DFT results

At the DFT (r2SCAN) level, the (010) facet of GaCo₃Mn₂ [Cmmm] shows a surface formation energy of 1.85 J/m2.
According to DFT (r2SCAN), the (112) facet of V₅SiC₂ [I4/mcm] has a surface formation energy of 3.01 J/m2.
At the DFT (r2SCAN) level, the (20-25) facet of Rh₃Sm₂Ge [R-3m] shows a surface formation energy of 1.47 J/m2.
At the DFT (r2SCAN) level, the (223) facet of ordered TiGe₀.₂₅Si₁.₇₅ [P-1] shows a surface formation energy of 1.57 J/m2.
According to DFT (r2SCAN), the (130) facet of ZnAgMg [Cmcm] has a surface formation energy of 0.84 J/m2.
According to DFT-PBEsol, the (010) facet of CoZrSc₂ [Pnma] (spin-paired calculation) has a surface formation energy of 1.47 J/m2.
At the DFT (r2SCAN) level, the (10-1) facet of Ga₄SiO₈ [C2/m] shows a surface formation energy of 1.15 J/m2.
According to DFT (r2SCAN), the (011) facet of Mn₃Mo₃B₄ [Amm2] has a surface formation energy of 2.83 J/m2.
At the r2SCAN+rVV10 level, the (131) facet of Y₄SiC₂ [Cmcm] shows a surface formation energy of 1.35 J/m2.
According to DFT (r2SCAN), the (107) surface of KBaAg2Po4 [I4mm] has a surface formation energy of 0.30 J/m2.
According to DFT (r2SCAN), the (111) surface of Ir2MnGa [Fm-3m] has a surface formation energy of 2.53 J/m2.
According to r2SCAN+rVV10, the (110) surface of Nb3W [Fm-3m] has a surface formation energy of 2.81 J/m2.